Computed values

## Ag-Cu-Ni-Sn compound Ag$_3$CuNi$_2$Sn$_2$ [P-4m2, No. 115]
SevenNet-0 (machine-learned potential) results
cell volume per atom: 16.2 A^3/atom

## Ti-W-Cu compound TiWCu$_2$ [P4/mmm, No. 123]
PBEsol results
cell volume per atom: 13.6 A^3/atom